LDA predicts that InGaSeTe [P3m1] (remark: doubtful: it includes the strain energy of another functional's geometry) has a formation enthalpy of -0.36 eV/atom.

MACE-MPA-0 (machine-learned potential) gives MgZnInAl3O8 [Cm] a formation enthalpy of -2.58 eV/atom.

MACE-MPA-0 (machine-learned potential) gives the iridium ruthenium selenide Ir₃RuSe₈ [R3̄] a formation enthalpy of -0.36 eV/atom.

PET-OMAD-S (machine-learned potential) predicts that the hafnium zirconium ruthenium antimonide HfZrRu₂Sb₂ [R3m] has a formation enthalpy of -0.56 eV/atom.

PBEsol gives the thorium scandium arsenide Th₃ScAs₄ [Pm3̄m] a formation enthalpy of -1.32 eV/atom.

LDA predicts that the potassium lithium lead oxide KLi₃PbO₄ [P1̄] (remark: doubtful: it includes the strain energy of another functional's geometry) has a formation enthalpy of -1.91 eV/atom.

PBE predicts that Rb5Ca2As3 [I4/mmm] has a formation enthalpy of -0.55 eV/atom.

PET-MAD-S 1.6 (machine-learned potential) predicts that HfTiC2 [P4/mmm] has a formation enthalpy of -1.04 eV/atom.

LDA gives Ni₄GeSi₃ [R3] a formation enthalpy of -0.41 eV/atom.

PBEsol predicts that HfZr2O6 [C2] has a formation enthalpy of -3.22 eV/atom.

WC gives a two-dimensional crystal of ScBiSb₂Se₂Te₄ (remark: doubtful: it includes the strain energy of another functional's geometry) a formation enthalpy of -0.46 eV/atom.

PBEsol+D3(BJ) predicts that Sr₂F₃Cl [R3m] has a formation enthalpy of -3.77 eV/atom.

SevenNet-0 (machine-learned potential) gives the scandium indium nitride ScInN₂ [P4/mmm] a formation enthalpy of -0.85 eV/atom.

r2SCAN+D3(BJ) predicts that Mg₄SiGe [R3̄m] has a formation enthalpy of -0.28 eV/atom.

PBE predicts that monoclinic lithium zirconium oxide [C2/c] has a formation enthalpy of -2.77 eV/atom. Measurements on it find a formation enthalpy of -1760.2 kJ/mol (298.15 K).

PBEsol gives Mo6MnFeAl4 [I4mm] a formation enthalpy of -0.14 eV/atom.

PBE gives Si4Ge3C [P-43m] a formation enthalpy of 0.22 eV/atom.

PBEsol predicts that rock-salt potassium fluoride has a formation enthalpy of -2.72 eV/atom. As measured, it has a formation enthalpy of -563 kJ/mol, or -2.92 eV/atom (298 K).

LDA gives the chromium tungsten molybdenum oxide CrWMo₂O₁₂ [P4] (remark: doubtful: it includes the strain energy of another functional's geometry) a formation enthalpy of -2.18 eV/atom.

PET-OMAD-S+D3(BJ) (machine-learned potential) gives β-gallium monosulfide [P6₃/mmc] a formation enthalpy of -0.74 eV/atom. Experiment gives it a formation enthalpy of -50 kcal/mol, or -1.08 eV/atom (298 K).

PBE predicts that intermetallic TaWMo [Fmm2] (remark: doubtful: it includes the strain energy of another functional's geometry) has a formation enthalpy of -0.05 eV/atom.

PBE gives Cd₅S₃Se₂ [R3̄m] a formation enthalpy of -0.49 eV/atom.

PBE predicts that the titanium niobium nitride TiNbN₂ [Pmm2] has a formation enthalpy of -1.27 eV/atom.

PBE gives L12 Sc₃In (remark: doubtful: it includes the strain energy of another functional's geometry) a formation enthalpy of -0.27 eV/atom.